Computed values

* SnGe (Pmma, No. 51): PBE (remark: doubtful) density of states within about 0.2 eV of the Fermi level 0.107 states/eV per atom
* (10-10)-oriented alpha-ditantalum carbide surface, 13.4 Å film: optB86b-vdW density of states within about 0.2 eV of the Fermi level 0.658 states/eV per atom
* Au3Bi (Pmmn, No. 59): PBE+D4 density of states within about 0.2 eV of the Fermi level 0.439 states/eV per atom
* CeNi2SiGe (I4mm): optB86b-vdW (remark: doubtful) density of states within about 0.2 eV of the Fermi level 1.395 states/eV per atom